Simulation summary

## ordered Hf0.5Zr0.5O2 (space group Pmmn, no. 59), (010) surface, slab thickness = 5.4 Å
PBEsol results
ionization energy: 4.7 eV

## ordered Hf0.75Ti0.25S2 (space group P-3m1, no. 164), nanosheet, 1 ML
LDA results
ionization energy: 6.3 eV

## BAlN2 (space group Pmn2_1, no. 31), (010) surface, slab thickness = 15.1 Å
LDA results
ionization energy: 4.8 eV

## hexagonal diamond Si (space group P6_3/mmc, no. 194), (10-10) surface, 9.9 Å slab, dangling bonds saturated with H
HSE06@PBE results
ionization energy: 4.9 eV